DFT results

tetragonal AsCr3N in I4/mcm; DFT (PBEsol) (remark: doubtful); theoretical VBM–CBM gap 0.0 eV
BeO in P42/mnm, Cd substituting for Be, 1 in 32; HSE06 hybrid DFT; theoretical widest DOS gap near the Fermi level EF 7.645 eV; theoretical energy separation between the highest filled and lowest empty states 7.645 eV; vs observed: undoped BeO (P63mc): band gap 10.6 eV
orthorhombic Ga3Y4Zn in Pmm2, neutral vacant Zn site, 32-atom cell, from the pure elements; DFT (PBEsol); E_form 1.5 eV
(100)-oriented tetragonal AgAsGa2Se2 surface in I-4m2, 8.0 Å film; r2SCAN+D4; electron affinity χ 4.5 eV
CrW, (001) slab, about 12 Å thick, with Ta for the outermost W; DFT-LDA; work function Φ 4.5 eV
triclinic O8P2SrZr in P-1, S atom occupying an O lattice site (site 7 of 8), 1 in 32; HSE06 hybrid DFT; cell length a 5.193 Å; cell parameter along the b axis 7.925 Å; c-axis lattice parameter 8.017 Å; mean distance between the dopant and the closest atom 1.985 Å; ΔV_atom/V_atom 3.085 %
Ag2Cu2O6Te, (010) slab, about 9 Å thick (on the ordered crystal's own axes), with Co for the outermost Cu; HSE06 hybrid DFT; VBM depth below vacuum 5.8 eV
(110)-oriented tetragonal AlCrMn2 surface in P4/mmm, 6.0 Å film; r2SCAN meta-GGA (remark: doubtful); work function Φ 4.8 eV